Calculated properties

SnIr2O6 (Pbcn, No. 60) by r2SCAN+rVV10 => maximum local moment m_max 0.25 Bohr magnetons, magnetic polarization J 0.00 T, energy change from FM to the most stable non-FM ordering -9 meV per magnetic atom
BaFe2Ge2 (I4/mmm, No. 139) by r2SCAN => maximum local moment m_max 2.77 Bohr magnetons, magnetic polarization J 0.00 T, abs(P(EF)) 0.00 %, energy change from FM to the most stable non-FM ordering -96.7 meV per magnetic atom
La2NbAg (P21/c, No. 14) by r2SCAN => maximum local moment m_max 0.29 Bohr magnetons, magnetic polarization J 0.01 T, abs(P(EF)) 3 %
CaCoN (P42/mmc, No. 131) by r2SCAN => maximum local moment m_max 1.40 Bohr magnetons, magnetic polarization J 0.00 T, energy change from FM to the most stable non-FM ordering -240.9 meV per magnetic atom
Pt2Au2IrO5 (Pmn21, No. 31) by r2SCAN (remark: the magnetic order is undecided) => maximum local moment m_max 0.13 Bohr magnetons, magnetic polarization J 0.02 T, abs(P(EF)) 0.00 %, energy change from FM to the most stable non-FM ordering 2 meV per magnetic atom
NbPd3Te3 (P21/m, No. 11) by r2SCAN+rVV10 (remark: the magnetic order is undecided) => maximum local moment m_max 0.19 Bohr magnetons, magnetic polarization J 0.00 T, abs(P(EF)) 0.00 %, energy change from FM to the most stable non-FM ordering -2 meV per magnetic atom
Co3AsP (P1, No. 1) by r2SCAN+rVV10 => maximum local moment m_max 1.29 Bohr magnetons, magnetic polarization J 0.00 T, abs(P(EF)) 0.00 %
CoPd2Cu (P-6m2, No. 187) by r2SCAN => maximum local moment m_max 2.21 Bohr magnetons, magnetic polarization J 0.54 T, abs(P(EF)) 67 %, energy change from FM to the most stable non-FM ordering 13 meV per magnetic atom
NaRuO2F2 (P-421c, No. 114) by r2SCAN => maximum local moment m_max 1.15 Bohr magnetons, magnetic polarization J 0.00 T, energy change from FM to the most stable non-FM ordering -182 meV per magnetic atom
BaCo4N2 (Cmmm, No. 65) by r2SCAN (remark: the magnetic order is undecided) => maximum local moment m_max 1.78 Bohr magnetons, magnetic polarization J 0.00 T, abs(P(EF)) 0.00 %, energy change from FM to the most stable non-FM ordering -2 meV per magnetic atom
Fe3GaO6 (R-3m, No. 166) by r2SCAN+U => maximum local moment m_max 4.03 Bohr magnetons, magnetic polarization J 0.00 T, energy change from FM to the most stable non-FM ordering -229 meV per magnetic atom
Ti2VO6 (Ima2, No. 46) by r2SCAN+U => maximum local moment m_max 0.76 Bohr magnetons, magnetic polarization J 0.11 T, energy change from FM to the most stable non-FM ordering 1 meV per magnetic atom